## WOCl adsorbed on Si-terminated tetragonal WSi2(112)
rev-vdW-DF2 results
shortest bond from adsorbate W to surface Si: 2.52 Å
shortest bond from adsorbate W to surface W: 3.19 Å
shortest bond from adsorbate O to surface Si: 1.68 Å
W-Cl bond length within the adsorbate: 2.30 Å
W-O bond length within the adsorbate: 1.95 Å